Rb2K3OsO6 (C2/m, #12) was studied in r2SCAN, where its electron effective mass equals 6.40 m_e.
CH10Cl3MnNO2 (P2_1/c, #14) was studied in r²SCAN+U+rVV10, where its electron effective mass equals 0.58 m_e.
Within HSE06+SOC, SbSe2 (C2/m, #12) is found to have an electron effective mass of 0.34 m_e.
Tl2TcI2Cl4 (C2/m, #12) was studied in r²SCAN+rVV10, where its electron effective mass equals 1.80 m_e.
TaTe2Cl6 (P-1, #2) was studied in r²SCAN+rVV10, where its electron effective mass equals 1.30 m_e.
KCr3Se3 (P6_3/m, #176) was studied in r2SCAN, where its electron effective mass equals 1.10 m_e.
Na2O2 (P-62m, #189) was studied in r2SCAN, where its electron effective mass equals 0.74 m_e.
Within r2SCAN, Ba2OsO5(OH) (Cm, #8) is found to have an electron effective mass of 2.80 m_e.
Within r²SCAN+rVV10, C18H12CrF6 (P-1, #2) is found to have an electron effective mass of 1.60 m_e.
K3ScNp2Te6 (C2/m, #12) was studied in r²SCAN+rVV10, where its electron effective mass equals 0.69 m_e.
Within r²SCAN+rVV10, Sr6BiSb2P (P2_1/c, #14) is found to have an electron effective mass of 0.21 m_e.
RbLiErCl5 (C2/c, #15) was studied in r²SCAN+rVV10, where its electron effective mass equals 1.60 m_e.
LiAg5F8 (C2, #5) was studied in r2SCAN, where its electron effective mass equals 9.10 m_e.
Within r²SCAN+rVV10, K4BiF (Cmcm, #63) is found to have an electron effective mass of 0.17 m_e.
RbPtH2Cl8 (P-1) was studied in r²SCAN+rVV10, where its electron effective mass equals 4.10 m_e.
Within r2SCAN, DyCuOSe (P4/nmm) is found to have an electron effective mass of 0.27 m_e.